Crystal	Space group	Functional	Shear modulus [GPa]	Young's modulus [GPa]	Poisson ratio	Density [g/cm³]	Hydrostatic bulk modulus [GPa]	Universal anisotropy index
RhPtZn4Si2	P-6m2	r²SCAN	60.3	160	0.32	8.68	148	0.88
NbFe$_{2}$B$_{4}$	Immm, #71	r²SCAN	196	464	0.18	6.77	242	0.09
Ba$_{2}$AgZn$_{4}$Ge$_{3}$	P$\bar{4}$m2, #115	r²SCAN	27.7	71.9	0.30	6.56	59.2	0.33
C$_{7}$H$_{14}$O$_{6}$	C2, #5	r²SCAN+rVV10	8.8	22.8	0.29	1.58	16.0	1.6